{"formula": "(11-20) Ba2BiI surface", "sg": "R-3m", "case": "12.6 Å thin film", "xc": "r2SCAN", "electron affinity (EA) [eV]": 2.4}
{"formula": "GaAl3AsSb3", "sg": "P3m1", "case": "(11-20) surface, 6.4 Å film", "xc": "r2SCAN-L", "electron affinity (EA) [eV]": 4.4}
{"formula": "(110) O4SnSr2 surface", "sg": "Cmce", "case": "10.4 Å thin film", "xc": "PBEsol", "electron affinity (EA) [eV]": 2.9}
{"formula": "(11-20) Al2BGaP4 surface", "sg": "P3m1", "case": "9.2 Å thin film", "xc": "PBEsol", "electron affinity (EA) [eV]": 4.1}
{"formula": "Mg2HgZn2Se5", "sg": "R3m", "case": "(11-20) surface, 4.1 Å film", "xc": "r2SCAN", "electron affinity (EA) [eV]": 3.5}
{"formula": "(10-10) AgAlO2 surface", "sg": "P63/mmc", "case": "5.0 Å thin film", "xc": "SG4", "electron affinity (EA) [eV]": 3.7}
{"formula": "CaWO4", "sg": "P2/c", "case": "(010) surface, 5.8 Å film", "xc": "PBEsol", "electron affinity (EA) [eV]": 3.2}
{"formula": "(001) CoO3Te surface", "sg": "Pnma", "case": "7.9 Å thin film", "xc": "HSE06", "remark": "not the ground state", "electron affinity (EA) [eV]": 2.9}
{"formula": "RbKSb2S4", "sg": "C2", "case": "(100) surface, 19.0 Å film", "xc": "TASK", "electron affinity (EA) [eV]": 2.2}
{"formula": "MgCdZn3Te5", "sg": "Cm", "case": "(010) surface, 8.8 Å film", "xc": "HSE06", "electron affinity (EA) [eV]": 3.2}
{"formula": "SeTe3W2", "sg": "P2/m", "case": "atomically thin sheet, thickness of 2 layers", "xc": "rev-vdW-DF2", "electron affinity (EA) [eV]": 3.6}
{"formula": "CaZnP", "sg": "C2/m", "case": "(001) surface, 18.8 Å film", "xc": "HSE06", "electron affinity (EA) [eV]": 1.8}
{"formula": "(11-20) Mg2Se2Te3Zn3 surface", "sg": "R3m", "case": "6.4 Å thin film", "xc": "PBEsol", "electron affinity (EA) [eV]": 3.6}
{"formula": "At2CLu2", "sg": "P-3m1", "case": "atomically thin sheet, thickness of 2 layers", "xc": "rVV10", "electron affinity (EA) [eV]": 4.3}
{"formula": "Bi5S2SbTe7", "sg": "Cm", "case": "atomically thin sheet, thickness of 2 layers", "xc": "HSE06+D3(BJ)", "electron affinity (EA) [eV]": 4.4}
{"formula": "BaGaAlTe4", "case": "(100) film, about 8 Å thick (on the ordered crystal's own axes), with Se for the outermost Te", "xc": "LDA", "electron affinity (EA) [eV]": 3.8}